compound & space group & system & theory & result \\
\hline
RuCo4Ni3 & Pmmm & - & DFT (PBEsol) & unit cell dimension a 3.512 Å; lattice parameter b 3.528 Å; cell length c 6.931 Å; density 9.917 g/cm3; mean NN distance 2.451 Å \\
Pt5NiGe3 & Amm2 & at p = 9 GPa & r2SCAN meta-GGA & unit cell dimension a 3.508 Å; lattice parameter b 11.37 Å; cell length c 6.459 Å; density 16.13 g/cm3; mean NN distance 2.430 Å; distance from germanium to the closest atom in its first coordination shell 2.355 Å \\
TiZr3S4Se4 & P3m1 & at p = 1 GPa & r2SCAN+D3(BJ) & unit cell dimension a 3.651 Å; cell length c 23.39 Å; density 4.708 g/cm3; mean NN distance 2.587 Å; average distance from the Zr site to its 6 nearest neighbors 2.625 Å \\
In4AlP4Sb & Imm2 & at p = 4 GPa & r2SCAN meta-GGA & unit cell dimension a 4.131 Å; lattice parameter b 4.131 Å; cell length c 29.11 Å; density 4.893 g/cm3; mean NN distance 2.497 Å; distance from antimony to the closest atom in its first coordination shell 2.713 Å \\